Within PBE+D3(BJ), a neutral missing Mg atom in α-MgCl₂ (R3̄m, no. 166) (biaxial ε_∥ = +2% on (0001), 36 atoms/cell) is found to have a mean radial displacement of the defect's first coordination shell (positive outward) of 0.022 Å and a maximum displacement of a host atom from its unrelaxed position of 0.090 Å.
monoclinic Si₂C₃ (001) (C2/m, no. 12) (8.4 Å thick layer) was studied in LDA, where its electron work function equals 5.45 eV.